Simulation summary

With GGA-PBE, we obtain for AlGaNSb (P-6m2) a volume of 21.4 Å³ per atom.

Calculations on anatase TiO2 (I4_1/amd) (-2% uniaxial strain along [001]) with revPBE yield a lowest optical phonon at the zone centre (negative if imaginary) of 70.84 cm⁻¹.